DFT results

| Compound | Space group | Case | Functional | Computed band gap [eV] |
|---|---|---|---|---|
| (100) YGe<sub>3</sub> surface | Cmcm | 10.0 Å film | GGA-PBEsol | 0.00 |
| Sc<sub>4</sub>Pt<sub>2</sub>AgZn | R-3m | - | HISS | 0.00 |